DFT results

[vdW-DF-C09] triclinic Pb3AsO4F3 [P1]: electron band mass = 1.28 m0
[PBEsol] Sr3Lu2O5Te [P4/mmm]: electron band mass = 0.34 m0
[PBEsol] orthorhombic KLaTi2O6 [Amm2], in the unit cell of KLaZr2O6: electron band mass = 1.98 m0
[PBEsol] Y4GaScN6 [C2/m]: electron band mass = 0.25 m0
[rVV10] triclinic C17H15NO4 [P1], -1% equibiaxial strain in (001) (remark: doubtful): electron band mass = 5.05 m0
[PBEsol] triclinic Mg2Cd4Se5S [P1]: electron band mass = 0.11 m0
[HSE06] BaLaNO [R3m], -1.6% biaxial strain in the (0001) plane: electron band mass = 0.56 m0
[r2SCAN] monoclinic copper germanium sulphide, -3% equibiaxial strain in (100): electron band mass = 0.15 m0
[PBEsol+D3(BJ)] monoclinic AsOF [Cc], +2% equibiaxial strain in (100): electron band mass = 0.87 m0
[TM] stibnite antimony(III) sulfide [Pnma]: electron band mass = 0.40 m0
[r2SCAN-L] monoclinic H2HgF4 [C2/m]: electron band mass = 0.69 m0
[SCAN] orthorhombic Y4S3O4 [Amm2]: electron band mass = 0.39 m0
[r2SCAN+D3(BJ)] monoclinic C2H6Mg [P2_1/c]: electron band mass = 0.47 m0
[SCAN] orthorhombic ordered Ga0.5Al0.5P0.5Sb0.5 [Pmc2_1]: electron band mass = 0.15 m0
[rVV10] rhombohedral CS2 (carbon bisulfide) [R-3m] (remark: doubtful): electron band mass = 1.50 m0
[PBEsol] tetragonal Sr3In2O6 [I4/mmm], -0.75% equibiaxial strain in (001): electron band mass = 0.29 m0